DFT results

Task: estimate the Boltzmann equation in r²SCAN+U, with V's mass set to 112.4 result for Fe₂VF₆ (P4₂/mnm, No. 136) (temperature: 300, grain: 50, mass of: V, mass: 112.4).
Answer: mean phonon Γ/ω at 300 K (r2SCAN+U BTE, atomic mass of one species altered) 2.18 %, relative coherence contribution to the lattice thermal conductivity at 300 K (BTE, r2SCAN+U, mass of one element modified) 5.43 %, 4ph share of the total scattering rate of heat-carrying phonons at 300 K (r2SCAN+U phonon BTE, mass substitution on one element) 11.5 % and mean free path Λ_50 at which the normalised cumulative κ_lat reaches 0.5 (r²SCAN+U BTE, one element's mass modified, T = 300 K) 23.4 nm

Q: What does Boltzmann equation in r²SCAN+U, with Mo's mass set to 183.8 give for Cu₃MoO₆ (Pa3̄, No. 205) (temperature: 300, mass of: Mo, mass: 183.8)?
A: The mean phonon Γ/ω at 300 K (r2SCAN+U BTE, atomic mass of one species altered) is 5.74 %, the relative coherence contribution to the lattice thermal conductivity at 300 K (BTE, r2SCAN+U, mass of one element modified) is 33.15 %, the 4ph share of the total scattering rate of heat-carrying phonons at 300 K (r2SCAN+U phonon BTE, mass substitution on one element) is 20.0 % and the mean free path Λ_50 at which the normalised cumulative κ_lat reaches 0.5 (r²SCAN+U BTE, one element's mass modified, T = 300 K) is 43.8 nm.

Q: What does Boltzmann equation in r²SCAN+U, with O's mass set to 63.5 give for copper(II) oxide (CuO) (P4₂/mmc, No. 131) (temperature: 300, mass of: O, mass: 63.5)?
A: The mean phonon Γ/ω at 300 K (r2SCAN+U BTE, atomic mass of one species altered) is 0.78 %, the relative coherence contribution to the lattice thermal conductivity at 300 K (BTE, r2SCAN+U, mass of one element modified) is 0.79 %, the 4ph share of the total scattering rate of heat-carrying phonons at 300 K (r2SCAN+U phonon BTE, mass substitution on one element) is 8.9 % and the mean free path Λ_50 at which the normalised cumulative κ_lat reaches 0.5 (r²SCAN+U BTE, one element's mass modified, T = 300 K) is 58.8 nm.